Computed values

r²SCAN+rVV10//rev-vdW-DF2 predicts that Rh(hfac)(CO)2 adsorbed on Rh(211) precovered with 4.5 Si per nm² (1.78 nm² cell, hfac: hexafluoroacetylacetonate) (remark: the same calculation in rev-vdW-DF2 missed its lab check on clean surfaces; the slab's lower magnetic state isn't used) has a surface binding energy of the adsorbate, Eb (negative if bound) of -4.34 eV.

PBEsol at r²SCAN's lattice gives a Hᵢ center in theta-Al₂O₃ (C2/m) (charge +1, Cs symmetry, local vibrational mode: the highest of 2, mainly a stretch of O-H) a harmonic frequency of 3382 1/cm.

ωB97M-V/SMD//B3LYP-D4 predicts that the attack of aqueous OH⁻, accompanied by N(CH₃)₄⁺, that breaks the Ge–Ge bond of the Ge cluster model GeH(GeH₃)(OH)-GeH₃ (3 further explicit waters, etchant at 1 mol/L, its parts already together, associative path) (remark: this method missed its lab check; ωB97M-V's barriers for Ge and SiGe are far above those from measured etch rates) has a ΔG‡ component at 25 °C from the electronic energy in vacuum of -74.1 kJ mol⁻¹, a continuum solvation contribution to the Gibbs energy of activation at 25 °C of 96.5 kJ mol⁻¹, a zero-point component ΔE_ZPE of the Gibbs activation energy at 25 °C of -7.2 kJ mol⁻¹, a thermal enthalpy correction to ΔG‡ (excluding ZPE) at 25 °C of 1.7 kJ mol⁻¹ and an entropy term (-TΔS) of the free energy barrier at 25 °C of 50.2 kJ mol⁻¹.

BEEF-vdW on rev-vdW-DF2 geometries gives an ordered monolayer of the phosphonic acid C6H6F9O3P (R-PO(OH)2 → RPO3H* + H*, R = 1H,1H,2H,2H-perfluorohexyl, H* on a surface anion) on clean wurtzite ZnO(101̄0) (2.98 molecules per nm², 1 per cell) (remark: this kind of calculation missed its lab check; such changes were mostly too negative) a ΔΦ (vacuum level shift, no band bending) of 1.01 eV.

HSE06 ΔSCF on r²SCAN geometries predicts that an O atom (neighbours Ga at 1.89 Å (which has 4 O), In at 2.22 Å (6 O), Zn at 2.25 Å (5 O), In at 2.46 Å (6 O), In at 2.54 Å (4 O); 3.01 Å from the defect) at an O vacancy (charge 0; the missing O was bonded to 1 In, 1 Ga and 1 Zn; nearest metals In at 1.8 Å, Ga at 2.5 Å, Zn at 2.6 Å, Zn at 2.7 Å and In at 3.3 Å) in In-Ga-Zn oxide (amorphous, 3:2:1 metal atomic ratio) (remark: not checked against measurements; a learned potential made the glass; it may ionize in a larger cell) has an O 1s XPS binding energy shift vs. the mean over O atoms in the defect-free film of -0.42 eV.

HISS predicts that an O vacancy with added S near the interface of HfO2/SiO2 on Si0.75Ge0.25(001) strained to Si (0.1 Å into the amorphous SiO2 from interface 1, the upper (001) face of Si0.75Ge0.25 against SiO2) (remark: one site in one model; not checked against measurements) has a passivation reaction energy (negative if exothermic) exchanging atoms with orthorhombic S8 (Fermi level at mid-gap of Si0.75Ge0.25) of -1.00 eV and a passivation reaction energy (negative if exothermic) from H2S, releasing H2 (Fermi level at mid-gap of Si0.75Ge0.25) of -0.50 eV.

DFT-r2SCAN predicts that one impact of a neutral 50 eV Ar atom on α-cristobalite SiO₂(101) bearing 4.9 single silanols per nm² plus 2.5 added HF per nm² (incident along the normal, on a line that passes 1.30 Å from O 1.1 Å below the top and 0.26 Å from Si 2.1 Å below the top, slab at 0 K) (remark: not checked against measurements; a longer run might end differently; one trajectory, not a mean) has a lasting change in total energy on going from the undisturbed target and free incident particle to the relaxed target plus any departed particles at rest of 4.73 eV.

DFT-HSE06 predicts that an interstitial H atom near the interface of an Al₂O₃ layer on Ge(001) (0.5 Å into the amorphous Al2O3 from interface 2, the lower (001) face of Ge against Al2O3, bonded to 1 O at charge +1, bonded to 1 O at charge -1) (remark: one site in one model; one charge is only metastable; this method missed its lab check) has a +1/0 trap level above the germanium valence band edge of 1.86 eV, an E_CBM(Ge) − ε(+1/0) of -1.19 eV, an ε(+1/0) − E_VBM, a-Al₂O₃ of 4.11 eV and an energy from the +1/0 transition level up to the amorphous Al₂O₃ CBM of 1.32 eV.

DFT-r2SCAN gives the N_O defect near the Al₂SiO₅-on-GaN(0001) interface (0.8 Å into the amorphous Al2SiO5 from interface 1, the Ga face, (0001), of GaN against Al2SiO5, at a site bonded to 2 Al + 1 Ga) (remark: one site in one model; not converged with the cell's size; the same calculation in HSE06 missed its lab check) an effective correlation energy U (negative for negative-U behavior), charge state +1 of -0.93 eV and an effective correlation energy U (negative for negative-U behavior), charge state 0 of 1.47 eV.

DFT-r2SCAN gives an O atom (bonded to 3 In and 1 Zn; 3.66 Å from the defect) at an O vacancy with one H 2.5 Å away (charge -1; as H on metal; the missing O was bonded to 2 In and 1 Ga; the metals nearest to the vacant site are In at 1.4 Å, Ga at 1.6 Å, In at 2.2 Å, In at 3.2 Å and In at 3.5 Å) in In-Ga-Zn oxide (amorphous, 10:1:1 metal atomic ratio) (remark: not checked against measurements; a learned potential made the glass; metals trap two of the electrons, and in HSE06 such forms are almost never as stable as charge +1; without the cell's charged background, about 0.2 eV higher per unit of positive charge; with the core hole its sign may differ) a ΔEB(O 1s, initial state) with respect to the pristine-film O average of -0.17 eV and an initial-state oxygen 1s core-electron binding energy minus that of the same atom without the defect of 0.08 eV.

RPBE//rev-vdW-DF2 gives the reaction Ru(CH3C(O)CHC(CH2)O)(acac)(CO)2* → Ru(acac)(CO)2* + CH3C(O)CHC(CH2)O* on Al/Ru-terminated RuAl(110) (acac: acetylacetonate) (remark: this method puts whole depositions too far uphill) a reaction energy at infinite separation of the adsorbed species of -1.09 eV.

rev-vdW-DF2 on r²SCAN+rVV10 geometries predicts that the reaction Si-H + H2S → Si-SH + H2 of one molecule with one Si-H bond in hydrogenated amorphous silicon carbide (SiC:H) with 42% H (modelled as Si40C44H60) (at one 1.49 Å bond picked for a low product, with the attacked Si bonded to 1 H and 3 C, and the leaving H to 1 Si) (remark: barely checked against measurements; the glass is a bond-switching model; probably about 0.2 eV too low, to judge by coupled cluster on molecules) has a transition state energy ETS (referenced to the free gas and pristine glass) of 1.90 eV and an energy barrier relative to the most stable pre-reaction complex at the bond of 1.20 eV.

HSE06+D3(BJ) gives interstitial hydrogen close to the interface of a-Al₂O₃ on 1L MoS₂ (2.4 Å into the amorphous Al2O3 from interface 1, bonded to 1 O at charge +1, bonded to 1 H at charge -1) (remark: one site in one model; one charge is only metastable; its depth differs with its charge; this method missed its lab check; includes rebonding) a 1D configuration coordinate offset ΔQ, charge states +1/0 of 4.3 amu^½ Å.

transition-state theory on rev-vdW-DF2//r²SCAN+rVV10 predicts that the reaction Ta-N-H* + AlMe3 → Ta-N-AlMe2* + CH4 (next cycle's ligand exchange; following N-H* + TaCl5 → N-TaCl4* + HCl and then N-TaCl4* + NH3 → N-TaCl3(NH2)* + HCl and then N-TaCl3(NH2)* + NH3 → N-TaCl2(NH2)2* + HCl and then N-TaCl2(NH2)2* + NH3 → N-TaCl(NH2)3* + HCl and then N-TaCl(NH2)3* + NH3 → N-Ta(NH2)4* + HCl; the grafted Ta is bonded to one NH of the surface) on β-Si3N4(0001) with 6.0 NH2 and 6.0 NH per nm² (1.50 nm² cell) (remark: r2SCAN+rVV10 missed its lab check on barriers) has a log10 of the barrier-crossing rate in s⁻¹ per vacant site from the gas phase at 300 °C and 1 Torr of 1.6 and a log10 of the barrier-crossing rate in s⁻¹ per vacant site from the gas phase at 400 °C and 1 Torr of 1.2.

PBE0-D3(BJ)//ωB97X-D3(BJ) predicts that the gas-phase dissociative ionization e⁻ + YCl3(PMe3) → YCl2(PMe3) + Cl⁺ + 2 e⁻ (remark: not checked against measurements) has a minimum energy thermochemically required for the reaction at 0 K of 18.69 eV.

r²SCAN+rVV10 predicts that an unsupported (001) nanosheet comprising 6 cationic layers of m-ZrO₂ (P21/c) (with 3 H2O taken up on each face per 27 Å² cell) (remark: not checked against measurements) has an eff. coordination no., cation layer 1 from the surface, avg. of both faces of 7.1, an eff. coordination no., cation layer 2 from the surface, avg. of both faces of 6.7 and an eff. coordination no., cation layer 3 from the surface, avg. of both faces of 6.8.